How well do first-principles methods describe SmBN2 (R-3c)?

### Density
| source | value | notes |
|---|---|---|
| expt. | 6.65 g/cm³ | rhombohedral, X-ray density, XRD |
| DFT-r2SCAN | 6.64 g/cm³ | calculated |